Experiment gives MoN (δ, hexagonal) a bulk modulus of 345 GPa.
Task: estimate the DFT-PBE result for WC-type MoN (P-6m2).
Answer: incompressibility 348 GPa

Q: What does PET-MAD-S 1.6 (machine-learned potential) give for W2MoS9 (Cmmm)?
A: The incompressibility is 78 GPa.

Task: estimate the GFN1-xTB (tight binding) result for In3PAs2 (I-4m2).
Answer: incompressibility 57 GPa

When WSe2 (P63/mmc) is measured, the bulk modulus is 72 GPa.
Task: estimate the GFN1-xTB (tight binding) result for 2H-WSe2 (P63/mmc).
Answer: incompressibility 55 GPa